First-principles data

Crystal  Space group  System  Theory  Remark  Result
W2Ti3V3Si8  Pmm2  Mo(W) defect (next to 6 Si, 2 Ti and 4 W), 1 in 4  DFT (PBEsol)  -  mean density of states in a window of roughly ±0.4 eV centred on EF 0.580 states/eV per atom
Ta3Mo5  Im-3m  neutral Va(Ta) defect, 32-atom cell  r2SCAN+D3(BJ)+SOC  -  mean density of states in a window of roughly ±0.4 eV centred on EF 0.663 states/eV per atom
Cr3C2 (trichromium dicarbide)  Cmcm  Sb(Cr) defect (site 1 of 2), 1 in 18  BEEF-vdW  -  mean density of states in a window of roughly ±0.4 eV centred on EF 0.813 states/eV per atom
Zr3Cu4Si4  C2/m  -  DFT (LDA)  -  mean density of states in a window of roughly ±0.4 eV centred on EF 0.428 states/eV per atom
Pt7Ag  Fm-3m  neutral Va(Pt) defect (next to 2 Ag and 10 Pt), 32-atom cell  DFT (PBEsol)  -  mean density of states in a window of roughly ±0.4 eV centred on EF 1.201 states/eV per atom
SrRhCoSi2  I-4m2  -  rVV10  -  mean density of states in a window of roughly ±0.4 eV centred on EF 0.452 states/eV per atom
CsCl-type ScZn  -  -  DFT (r2SCAN)  -  mean density of states in a window of roughly ±0.4 eV centred on EF 0.738 states/eV per atom
CuAl5  P-3m1  -  DFT (LDA)  -  mean density of states in a window of roughly ±0.4 eV centred on EF 0.396 states/eV per atom
SnGe5  P1  -  DFT (PBEsol)  -  mean density of states in a window of roughly ±0.4 eV centred on EF 0.061 states/eV per atom
La2Pd4InGe3  P-4m2  neutral Pd(Ge) defect (4-fold site), 30-atom cell  DFT (PBEsol)  -  mean density of states in a window of roughly ±0.4 eV centred on EF 0.636 states/eV per atom
Co3Cu3S8  R-3m  neutral Va(Co) defect, 28-atom cell  r2SCAN+rVV10  -  mean density of states in a window of roughly ±0.4 eV centred on EF 0.487 states/eV per atom
Ta3Ga2N  P4_132  -  DFT (PBEsol)  doubtful: the average over energy may be far from the value at the Fermi level itself, and can even change the other way  mean density of states in a window of roughly ±0.4 eV centred on EF 0.410 states/eV per atom
Hf5ZrN6  Cm  neutral C(i) defect, 36-atom cell  hybrid DFT (HSE06)  -  mean density of states in a window of roughly ±0.4 eV centred on EF 0.190 states/eV per atom
Hf2MnRh  P4/mmm  neutral Mn-on-Rh antisite, 32-atom cell  HSE12s  -  mean density of states in a window of roughly ±0.4 eV centred on EF 0.220 states/eV per atom
Cu17In2  R-3m  Li(Cu) defect (14-fold site), 1 in 34  BEEF-vdW  -  mean density of states in a window of roughly ±0.4 eV centred on EF 0.331 states/eV per atom
Ba2Pd3Ga4Sn  C222  -  rev-vdW-DF2  -  mean density of states in a window of roughly ±0.4 eV centred on EF 0.545 states/eV per atom
Nb3W5  Im-3m  -  HSEsol  -  mean density of states in a window of roughly ±0.4 eV centred on EF 0.442 states/eV per atom
TiTaGe  P31m  -  DFT (r2SCAN)  -  mean density of states in a window of roughly ±0.4 eV centred on EF 0.745 states/eV per atom
ordered Sn0.0625Si0.9375  P3m1  neutral Va(Si) defect (site 8 of 15), 64-atom cell  HISS  -  mean density of states in a window of roughly ±0.4 eV centred on EF 0.050 states/eV per atom
IrSn  P-3m1  Zr substituting for Sn, 1 in 18  DFT (PBEsol)  -  mean density of states in a window of roughly ±0.4 eV centred on EF 0.449 states/eV per atom
TaTe5  Cmcm  neutral Ta(Te) defect (2-fold site), 36-atom cell  rVV10  -  mean density of states in a window of roughly ±0.4 eV centred on EF 0.517 states/eV per atom
Zr3Co2Au  P4/mmm  -  hybrid DFT (HSE06)  doubtful: the cells may be in different spin or electronic states, so their differences needn't come from the stated change  mean density of states in a window of roughly ±0.4 eV centred on EF 0.537 states/eV per atom
Zr4CoNi3Si4  Pm  -  DFT (r2SCAN)  -  mean density of states in a window of roughly ±0.4 eV centred on EF 0.559 states/eV per atom; mixing enthalpy with respect to Pnma ZrCoSi and Pnma ZrNiSi 4.923 meV atom⁻¹
Pd5Cu2Sb  C2/m  -  DFT (PBEsol)  -  mean density of states in a window of roughly ±0.4 eV centred on EF 0.428 states/eV per atom